Computed values

At the DFT (PBEsol) level, cesium zinc silver selenide (CsZnAgSe2) in Cmme shows a hole effective mass (harmonic mean over directions) of 0.768 m0, a polycrystalline shear modulus in the Voigt-Reuss-Hill approximation of 9.11 GPa, a Hill Young's modulus E_H of 23.85 GPa, a highest Γ-point phonon frequency of the simulation cell of 243.8 1/cm, a polycrystalline Poisson's ratio ν (Hill average) of 0.309 and a speed of sound (longitudinal, polycrystalline) of 2.452 km s⁻¹.

According to DFT (r2SCAN), S5 Te1 Zn6 in P3m1 has a hole effective mass (harmonic mean over directions) of 0.326 m0.

At the TASK level, ordered Ga0.6Al0.4As0.2P0.8 in Imm2 shows a hole effective mass (harmonic mean over directions) of 0.314 m0.

At the DFT (r2SCAN) level, kesterite BeCu2SnSe4 shows a hole effective mass (harmonic mean over directions) of 0.387 m0.

According to DFT (PBEsol), Li12BiSb3 in Pm-3m has a hole effective mass (harmonic mean over directions) of 0.257 m0, a polycrystalline shear modulus in the Voigt-Reuss-Hill approximation of 26.31 GPa, a Hill Young's modulus E_H of 62.24 GPa, a highest Γ-point phonon frequency of the simulation cell of 389.1 1/cm, an enthalpy of mixing ΔH_mix from the Fm-3m end members Li3Sb and Li3Bi of 1.161 meV atom⁻¹ and a polycrystalline Poisson's ratio ν (Hill average) of 0.183.

At the MS0 level, MgBeZn2O4 in I-42m shows a hole effective mass (harmonic mean over directions) of 0.919 m0.

According to DFT (PBEsol), Au2 Ge1 Hg1 S1 Se2 Te1 in P1 has a hole effective mass (harmonic mean over directions) of 0.266 m0.

According to DFT (r2SCAN), O4 Si1 Ti1 in Cmmm has a hole effective mass (harmonic mean over directions) of 1.758 m0.

According to HISS, strontium yttrium gold selenide (SrYAuSe3) in Cmcm has a hole effective mass (harmonic mean over directions) of 0.431 m0.

At the DFT-LDA level, Pb4 S4 Se1 Zn1 in R3m shows a hole effective mass (harmonic mean over directions) of 0.642 m0.

At the DFT (PBEsol) level, K2Cd2SnTe4 in C2/m (remark: doubtful) shows a hole effective mass (harmonic mean over directions) of 0.531 m0.

At the r2SCAN+D3(BJ) level, Rb2CaMgF6 in Fm-3m (remark: doubtful) shows a hole effective mass (harmonic mean over directions) of 3.288 m0.

According to hybrid DFT (HSE06), strontium gold fluoride (SrAuF5) in P-1 (remark: doubtful) has a hole effective mass (harmonic mean over directions) of 1.346 m0.

According to rVV10, ordered AlTe0.75S0.25 in Cm has a hole effective mass (harmonic mean over directions) of 0.412 m0, a polycrystalline shear modulus in the Voigt-Reuss-Hill approximation of 14.28 GPa, a Hill Young's modulus E_H of 36.21 GPa, a highest Γ-point phonon frequency of the simulation cell of 430.0 1/cm, an enthalpy of mixing ΔH_mix from the P-3m1 end members AlTe and AlS of 40.46 meV atom⁻¹ and a polycrystalline Poisson's ratio ν (Hill average) of 0.268.

According to DFT (PBEsol), cesium aluminum sulfide (CsAlS2) in C2/c has a hole effective mass (harmonic mean over directions) of 1.826 m0, a polycrystalline shear modulus in the Voigt-Reuss-Hill approximation of 8.49 GPa, a Hill Young's modulus E_H of 21.78 GPa, a highest Γ-point phonon frequency of the simulation cell of 517.6 1/cm, a polycrystalline Poisson's ratio ν (Hill average) of 0.283 and a speed of sound (longitudinal, polycrystalline) of 3.009 km s⁻¹.

According to DFT (PBEsol), silver cadmium gallium telluride (AgCd2GaTe4) in I-42m has a hole effective mass (harmonic mean over directions) of 0.130 m0, a polycrystalline shear modulus in the Voigt-Reuss-Hill approximation of 15.82 GPa, a Hill Young's modulus E_H of 42.47 GPa, an elastic modulus C11 of 58.27 GPa and an elastic modulus C12 of 38.11 GPa.

According to DFT (PBEsol), Ba6ZrSe5O3 in Fmm2 has a hole effective mass (harmonic mean over directions) of 1.271 m0.

According to r2SCAN+D3(BJ), calcium yttrium fluoride (CaY2F8) in C2/m has a hole effective mass (harmonic mean over directions) of 5.641 m0.

At the DFT (r2SCAN) level, Ag2 Hg1 Si1 Te4 in I-42m (remark: doubtful: the gap is so narrow that the bands may be inverted) shows a hole effective mass (harmonic mean over directions) of 0.094 m0.

According to r2SCAN+rVV10, strontium platinum oxide (Sr2PtO4) in Imma has a hole effective mass (harmonic mean over directions) of 1.784 m0.

At the DFT (PBEsol) level, Rb2InScS4 in P2/m (remark: doubtful) shows a hole effective mass (harmonic mean over directions) of 1.034 m0.

According to DFT-LDA, manganese zirconium fluoride (MnZrF6) in R-3 (remark: doubtful) has a hole effective mass (harmonic mean over directions) of 1.848 m0.

At the DFT (PBEsol) level, Sr2YAgSe4 in P2/m shows a hole effective mass (harmonic mean over directions) of 0.452 m0, a polycrystalline shear modulus in the Voigt-Reuss-Hill approximation of 25.26 GPa, a Hill Young's modulus E_H of 65.83 GPa, a polycrystalline Poisson's ratio ν (Hill average) of 0.303 and a speed of sound (longitudinal, polycrystalline) of 4.052 km s⁻¹.

According to DFT (r2SCAN), lithium magnesium indium oxide (LiMgInO3) in Imm2 (remark: doubtful) has a hole effective mass (harmonic mean over directions) of 1.159 m0.

At the r2SCAN+rVV10 level, O8 Pb1 S2 Sr1 in P-3m1 shows a hole effective mass (harmonic mean over directions) of 1.447 m0.

According to DFT (r2SCAN), B2 C1 Se1 in I-42d has a hole effective mass (harmonic mean over directions) of 0.332 m0.

At the DFT (r2SCAN) level, magnesium hafnium oxide (MgHf2O5) in Cmcm (remark: doubtful) shows a hole effective mass (harmonic mean over directions) of 1.060 m0.

At the DFT (PBEsol) level, La1 N2 O1 Ta1 in Ima2 shows a hole effective mass (harmonic mean over directions) of 1.516 m0, a polycrystalline shear modulus in the Voigt-Reuss-Hill approximation of 67.57 GPa, a Hill Young's modulus E_H of 183.0 GPa, a polycrystalline Poisson's ratio ν (Hill average) of 0.354 and a speed of sound (longitudinal, polycrystalline) of 5.678 km s⁻¹.

At the DFT (PBEsol) level, Mg1 S2 Se1 Zn2 in P3m1 shows a hole effective mass (harmonic mean over directions) of 0.356 m0, a polycrystalline shear modulus in the Voigt-Reuss-Hill approximation of 25.50 GPa, a Hill Young's modulus E_H of 67.83 GPa, an elastic modulus C11 of 109.0 GPa and an elastic modulus C12 of 49.02 GPa.

At the DFT (PBEsol) level, thallium manganese tin selenide (Tl2MnSnSe4) in I-42m shows a hole effective mass (harmonic mean over directions) of 0.557 m0, a polycrystalline shear modulus in the Voigt-Reuss-Hill approximation of 14.09 GPa, a Hill Young's modulus E_H of 36.61 GPa, a highest Γ-point phonon frequency of the simulation cell of 242.8 1/cm, a polycrystalline Poisson's ratio ν (Hill average) of 0.299 and a speed of sound (longitudinal, polycrystalline) of 2.628 km s⁻¹.

According to SCAN+rVV10, hafnium titanium tin carbide (Hf2TiSnC4) in P3m1 (remark: doubtful) has a hole effective mass (harmonic mean over directions) of 0.485 m0.

At the r2SCAN+D3(BJ) level, half-Heusler LiCaP (remark: doubtful) shows a hole effective mass (harmonic mean over directions) of 2.229 m0.